Formula; Space group; Theory; Result; lab value
triclinic Cr₆O₁₁; P1̄; Boltzmann equation in r²SCAN+U; "coherence fraction κ_C/κ_L at room temperature (r2SCAN+U, BTE) 3.15 %; mean relative phonon linewidth at room temperature (r2SCAN+U) 0.7 %"; -
triclinic MgV₅O₁₂; P1; Boltzmann equation in r²SCAN+U; "coherence fraction κ_C/κ_L at room temperature (r2SCAN+U, BTE) 24.11 %; mean fractional linewidth ⟨Γ/ω⟩ at room temperature from the r2SCAN+U phonon Boltzmann equation 3.56 %"; -
monoclinic LuWO₄; P2/c; Boltzmann equation in r²SCAN+U; "coherence fraction κ_C/κ_L at room temperature (r2SCAN+U, BTE) 4.53 %; mean fractional linewidth ⟨Γ/ω⟩ at room temperature from the r2SCAN+U phonon Boltzmann equation 2.08 %"; -
orthorhombic Sr₂Mn₂O₅; Pbam; Boltzmann equation in r²SCAN+U; "coherence fraction κ_C/κ_L at room temperature (r2SCAN+U, BTE) 8.57 %; mean fractional linewidth ⟨Γ/ω⟩ at room temperature from the r2SCAN+U phonon Boltzmann equation 2.13 %"; -
MgScTi(PO4)3; R3c; Boltzmann equation in r²SCAN+U; "coherence fraction κ_C/κ_L at room temperature (r2SCAN+U, BTE) 33.30 %; lattice thermal conductivity anisotropy κ_max/κ_min at room temperature (r2SCAN+U, BTE) 1.10; lattice thermal conductivity along the least conductive direction at room temperature (BTE, r2SCAN+U) 2.16 W m-1 K-1; mean fractional linewidth ⟨Γ/ω⟩ at room temperature from the r2SCAN+U phonon Boltzmann equation 3.37 %; r2SCAN+U direction-averaged lattice thermal conductivity κ_L at room temperature 2.31 W m-1 K-1"; -
tetragonal ZnNiGeO₄; P4₁22; Boltzmann equation in r²SCAN+U; "coherence fraction κ_C/κ_L at room temperature (r2SCAN+U, BTE) 2.00 %; mean fractional linewidth ⟨Γ/ω⟩ at room temperature from the r2SCAN+U phonon Boltzmann equation 1.10 %"; -
monoclinic Ca₂V₃O₈; C2/m; Boltzmann equation in r²SCAN+U; "coherence fraction κ_C/κ_L at room temperature (r2SCAN+U, BTE) 10.06 %; mean fractional linewidth ⟨Γ/ω⟩ at room temperature from the r2SCAN+U phonon Boltzmann equation 3.50 %"; -
cubic TiV₂O₄; Fd3̄m; Boltzmann equation in r²SCAN+U; "coherence fraction κ_C/κ_L at room temperature (r2SCAN+U, BTE) 1.92 %; mean fractional linewidth ⟨Γ/ω⟩ at room temperature from the r2SCAN+U phonon Boltzmann equation 0.68 %"; -
macedonite (lead(II) titanate); -; Boltzmann equation in r²SCAN+U; "coherence fraction κ_C/κ_L at room temperature (r2SCAN+U, BTE) 6.16 %; lattice thermal conductivity anisotropy κ_max/κ_min at room temperature (r2SCAN+U, BTE) 1.78; lattice thermal conductivity along the least conductive direction at room temperature (BTE, r2SCAN+U) 3.81 W m-1 K-1; mean relative phonon linewidth at room temperature (r2SCAN+U) 3.4 %; r2SCAN+U direction-averaged lattice thermal conductivity κ_L at room temperature 5.77 W m-1 K-1"; thermal conductivity = 2 W/(m K) (single crystal)
tetragonal Al₂MoO₆; P4₂/mnm; Boltzmann equation in r²SCAN+U; "coherence fraction κ_C/κ_L at room temperature (r2SCAN+U, BTE) 6.00 %; lattice thermal conductivity anisotropy κ_max/κ_min at room temperature (r2SCAN+U, BTE) 1.17; lattice thermal conductivity along the least conductive direction at room temperature (BTE, r2SCAN+U) 11.45 W m-1 K-1; mean fractional linewidth ⟨Γ/ω⟩ at room temperature from the r2SCAN+U phonon Boltzmann equation 1.90 %; average lattice thermal conductivity at room temperature from the Boltzmann transport equation with r2SCAN+U 12.77 W m-1 K-1"; -
hexagonal Mn₅(AsO₄)₃Cl; P6₃/m; Boltzmann equation in r²SCAN+U; "coherence fraction κ_C/κ_L at room temperature (r2SCAN+U, BTE) 22.62 %; mean fractional linewidth ⟨Γ/ω⟩ at room temperature from the r2SCAN+U phonon Boltzmann equation 3.30 %"; -
monoclinic Mg₂Ni₃O₈; C2/m; Boltzmann equation in r²SCAN+U; "coherence fraction κ_C/κ_L at room temperature (r2SCAN+U, BTE) 1.38 %; lattice thermal conductivity anisotropy κ_max/κ_min at room temperature (r2SCAN+U, BTE) 1.92; lattice thermal conductivity along the least conductive direction at room temperature (BTE, r2SCAN+U) 15.69 W m-1 K-1; mean fractional linewidth ⟨Γ/ω⟩ at room temperature from the r2SCAN+U phonon Boltzmann equation 0.77 %; average lattice thermal conductivity at room temperature from the Boltzmann transport equation with r2SCAN+U 25.15 W m-1 K-1"; -
orthorhombic Nd₃FeO₆; Cmc2₁; Boltzmann equation in r²SCAN+U; "coherence fraction κ_C/κ_L at room temperature (r2SCAN+U, BTE) 8.00 %; mean relative phonon linewidth at room temperature (r2SCAN+U) 2.2 %"; -
monoclinic RaCuCdF₇; P2₁/c; Boltzmann equation in r²SCAN+U; "coherence fraction κ_C/κ_L at room temperature (r2SCAN+U, BTE) 42.35 %; mean fractional linewidth ⟨Γ/ω⟩ at room temperature from the r2SCAN+U phonon Boltzmann equation 5.35 %"; -
scheelite-type strontium tungsten oxide; -; Boltzmann equation in r²SCAN+U; "coherence fraction κ_C/κ_L at room temperature (r2SCAN+U, BTE) 8.26 %; lattice thermal conductivity anisotropy κ_max/κ_min at room temperature (r2SCAN+U, BTE) 1.05; lattice thermal conductivity along the least conductive direction at room temperature (BTE, r2SCAN+U) 3.00 W m-1 K-1; mean fractional linewidth ⟨Γ/ω⟩ at room temperature from the r2SCAN+U phonon Boltzmann equation 2.25 %; average lattice thermal conductivity at room temperature from the Boltzmann transport equation with r2SCAN+U 3.09 W m-1 K-1"; thermal conductivity = 3 W/(m K) (single crystal, 298 K)
trigonal Ni₄V₂O₉; P3̄c1; Boltzmann equation in r²SCAN+U; "coherence fraction κ_C/κ_L at room temperature (r2SCAN+U, BTE) 11.29 %; mean fractional linewidth ⟨Γ/ω⟩ at room temperature from the r2SCAN+U phonon Boltzmann equation 2.49 %"; -
orthorhombic CaCo₂Mn₂O₈; Imm2; Boltzmann equation in r²SCAN+U; "coherence fraction κ_C/κ_L at room temperature (r2SCAN+U, BTE) 2.82 %; mean fractional linewidth ⟨Γ/ω⟩ at room temperature from the r2SCAN+U phonon Boltzmann equation 1.06 %"; -
A-site-ordered perovskite SrCu₃Sn₄O₁₂; -; Boltzmann equation in r²SCAN+U; "coherence fraction κ_C/κ_L at room temperature (r2SCAN+U, BTE) 4.00 %; mean fractional linewidth ⟨Γ/ω⟩ at room temperature from the r2SCAN+U phonon Boltzmann equation 1.10 %"; -
monoclinic Bi₃FeO₇; P2₁; Boltzmann equation in r²SCAN+U; "coherence fraction κ_C/κ_L at room temperature (r2SCAN+U, BTE) 20.68 %; mean relative phonon linewidth at room temperature (r2SCAN+U) 3.5 %"; -
rhombohedral TiVO₃; R3c; Boltzmann equation in r²SCAN+U; "coherence fraction κ_C/κ_L at room temperature (r2SCAN+U, BTE) 2.00 %; mean fractional linewidth ⟨Γ/ω⟩ at room temperature from the r2SCAN+U phonon Boltzmann equation 1.30 %"; -
monoclinic Cu₂MoO₅; C2/m; Boltzmann equation in r²SCAN+U; "coherence fraction κ_C/κ_L at room temperature (r2SCAN+U, BTE) 23.09 %; mean fractional linewidth ⟨Γ/ω⟩ at room temperature from the r2SCAN+U phonon Boltzmann equation 5.11 %"; -
tetragonal cupric chromite; I4₁/amd; Boltzmann equation in r²SCAN+U; "coherence fraction κ_C/κ_L at room temperature (r2SCAN+U, BTE) 7.75 %; mean fractional linewidth ⟨Γ/ω⟩ at room temperature from the r2SCAN+U phonon Boltzmann equation 2.56 %"; -
CaFeO2; P-421m; Boltzmann equation in r²SCAN+U; "coherence fraction κ_C/κ_L at room temperature (r2SCAN+U, BTE) 4.77 %; mean fractional linewidth ⟨Γ/ω⟩ at room temperature from the r2SCAN+U phonon Boltzmann equation 2.53 %"; -
triclinic Cs₃Mn₃V₄O₁₆; P1̄; Boltzmann equation in r²SCAN+U; "coherence fraction κ_C/κ_L at room temperature (r2SCAN+U, BTE) 34.18 %; mean relative phonon linewidth at room temperature (r2SCAN+U) 3.6 %"; -
tetragonal BaCu₂O₂; I4₁/amd; Boltzmann equation in r²SCAN+U; "coherence fraction κ_C/κ_L at room temperature (r2SCAN+U, BTE) 10.89 %; lattice thermal conductivity anisotropy κ_max/κ_min at room temperature (r2SCAN+U, BTE) 1.30; lattice thermal conductivity along the least conductive direction at room temperature (BTE, r2SCAN+U) 2.23 W m-1 K-1; mean fractional linewidth ⟨Γ/ω⟩ at room temperature from the r2SCAN+U phonon Boltzmann equation 4.30 %; average lattice thermal conductivity at room temperature from the Boltzmann transport equation with r2SCAN+U 2.68 W m-1 K-1"; -
3R-copper(I) ferrite; -; Boltzmann equation in r²SCAN+U; "coherence fraction κ_C/κ_L at room temperature (r2SCAN+U, BTE) 0.73 %; mean fractional linewidth ⟨Γ/ω⟩ at room temperature from the r2SCAN+U phonon Boltzmann equation 1.97 %"; -
double perovskite NiMnSc₂O₆; -; Boltzmann equation in r²SCAN+U; "coherence fraction κ_C/κ_L at room temperature (r2SCAN+U, BTE) 15.00 %; mean fractional linewidth ⟨Γ/ω⟩ at room temperature from the r2SCAN+U phonon Boltzmann equation 2.50 %"; -
orthorhombic Gd₂TiO₅; -; Boltzmann equation in r²SCAN+U; "coherence fraction κ_C/κ_L at room temperature (r2SCAN+U, BTE) 7.79 %; mean relative phonon linewidth at room temperature (r2SCAN+U) 2.2 %"; -
ilmenite-type CuVO₃; R3̄; Boltzmann equation in r²SCAN+U; "coherence fraction κ_C/κ_L at room temperature (r2SCAN+U, BTE) 15.24 %; lattice thermal conductivity anisotropy κ_max/κ_min at room temperature (r2SCAN+U, BTE) 1.90; lattice thermal conductivity along the least conductive direction at room temperature (BTE, r2SCAN+U) 2.20 W m-1 K-1; mean fractional linewidth ⟨Γ/ω⟩ at room temperature from the r2SCAN+U phonon Boltzmann equation 4.68 %; r2SCAN+U direction-averaged lattice thermal conductivity κ_L at room temperature 3.50 W m-1 K-1"; -
Ca2TaMoO6; P21/m; Boltzmann equation in r²SCAN+U; "coherence fraction κ_C/κ_L at room temperature (r2SCAN+U, BTE) 9.37 %; mean fractional linewidth ⟨Γ/ω⟩ at room temperature from the r2SCAN+U phonon Boltzmann equation 1.83 %"; -
monoclinic Li₂Ni₂GaAlO₆; C2; Boltzmann equation in r²SCAN+U; "coherence fraction κ_C/κ_L at room temperature (r2SCAN+U, BTE) 6.21 %; mean relative phonon linewidth at room temperature (r2SCAN+U) 2.3 %"; -
α-Ga2O3; R-3c; Boltzmann equation in r²SCAN+U; "coherence fraction κ_C/κ_L at room temperature (r2SCAN+U, BTE) 3.48 %; lattice thermal conductivity anisotropy κ_max/κ_min at room temperature (r2SCAN+U, BTE) 1.19; lattice thermal conductivity along the least conductive direction at room temperature (BTE, r2SCAN+U) 14.33 W m-1 K-1; mean fractional linewidth ⟨Γ/ω⟩ at room temperature from the r2SCAN+U phonon Boltzmann equation 1.95 %; r2SCAN+U direction-averaged lattice thermal conductivity κ_L at room temperature 15.21 W m-1 K-1"; Ga2O3 (β, C2/m): thermal conductivity = 21 W/(m K)